DFT results

When Zr3NiCu2 in Cmmm is calculated with r2SCAN, the worst-axis ρ0λ is 18.7 ×10⁻¹⁶ Ω m².
We ran r2SCAN on Sr4LaZn5 in P4/mmm and found that its average Bader volume of Sr is 22.0 Å^3, its average Bader volume of La is 26.4 Å^3 and its average Bader volume of Zn is 34.5 Å^3.